According to r²SCAN+rVV10, a NbP(101)/Mg2GeO4(110) stack has a shortest interatomic distance across the interface of 1.95 Å and an interfacial dipole energy of -0.41 eV.
At the r²SCAN+rVV10 with HSE06 band edges level, Pt(001) deposited on matlockite-structured LaOBr(001) shows an n-type Schottky barrier of 2.00 eV.
At the r²SCAN level, NbGa3 on 4H-SiC(0001) shows an interface energy of 1.53 J/m2.
According to r²SCAN+rVV10 with HSE06 band edges, a NbRu(111) contact to BaTe3(100) (remark: this method failed a lab check: a barrier's change between two metals on one substrate) has an n-type Schottky barrier of 1.04 eV and a p-type Schottky barrier of 0.34 eV.
According to r²SCAN+rVV10, a CaZrO3(001)/Nb(110) stack (remark: this method missed its lab check) has a bulk static ε_zz of the film material (z along the film normal) of 29.0 and a bulk electronic dielectric constant of the film material normal to the interface of 4.29.
According to r²SCAN with HSE06 band edges, the ZrRu2/c-BN(001) interface (remark: this method failed its lab check) has an n-type Schottky barrier of 2.66 eV and a p-type Schottky barrier of 3.12 eV.
At the r²SCAN+rVV10 level, an YN(100)/SrTiO3(100) stack shows a work of interfacial separation of 1.38 J/m2, a shortest interatomic distance across the interface of 2.01 Å and an interfacial dipole energy of -1.46 eV.
At the r²SCAN level, interfacial S_Si in the C49-TiSi2(010)/Si(001) contact (1.69 × 10¹⁴ atoms per square centimeter) (remark: a nearly equal site gives another shift; an idealized interface; this method failed its lab check) shows a change in n-type Schottky barrier height (doped − undoped) of -0.04 eV.
According to r²SCAN with hybrid band edges, the amorphous Ta0.7Sc0.3O2.2/GaN interface (remark: a learned potential made the glass) has a valence-edge offset (hole barrier) of 1.11 eV.
At the r²SCAN with HSE06 band edges level, the IrSi/Si(110) interface, with segregated W (remark: this method failed its lab check) shows an n-type Schottky barrier of 0.63 eV and a p-type Schottky barrier of 0.49 eV.
According to r²SCAN+rVV10, an YbPd(110)/CaO2(001) stack (remark: this method failed a lab check: work of separation) has a work of interfacial separation of 4.98 J/m2.
According to r²SCAN+rVV10, a NbRh3(111)/monoclinic ZrO2(110) stack (remark: this method failed a lab check: work of separation) has a work of interfacial separation of 1.97 J/m2.
At the r²SCAN+rVV10 with HSE06 band edges level, the InS(101)/CsF(110) heterointerface shows a valence band lineup (InS measured from CsF) of 3.62 eV and a conduction band lineup (InS measured from CsF) of -1.83 eV.
At the r²SCAN+rVV10 with HSE06 band edges level, the Nb2Se9(010)/rhombohedral MoS2(0001) heterointerface shows a valence band lineup (Nb2Se9 measured from MoS2) of -0.21 eV and a conduction band lineup (Nb2Se9 measured from MoS2) of -0.13 eV.
According to r²SCAN+rVV10, a Cr2AlC(10-10)/BaMgF4(010) stack has a shortest interatomic distance across the interface of 1.82 Å and an interfacial dipole energy of 0.09 eV.
According to r²SCAN+rVV10, a Pd2Si(10-10)/SrCN2(01-12) stack has a shortest interatomic distance across the interface of 1.84 Å and an interfacial dipole energy of 1.66 eV.